First-principles data

| Crystal | System | Theory | Remark | ΔE_rxn (separated reactants → adsorbed products, surface annealed) [eV] |
|---|---|---|---|---|
| Ru (0001), bare | reaction AlMe3 → AlCH3* + CH3* + CH3* (in which further bonds part too; AlMe3 = trimethylaluminium), 1.01 nm² supercell | r²SCAN+rVV10 | not checked against measurements; other bonds change too | -3.35 |